First-principles data

formula & functional & remark & log10 of the binding constant at 25 °C \\
\hline
NH$_3$ binding to [Fe(NH$_3$)$_2$(H$_2$O)$_4$]³⁺ in water (giving [Fe(NH$_3$)$_3$(H$_2$O)$_3$]³⁺ + H$_2$O) & r²SCAN-D4/SMD//B3LYP-D4 with 12 explicit outer waters & the same calculation in ωB97M-V/SMD missed its lab check; the method's mean absolute error on like measurements is 1.9 log units & 0.5 \\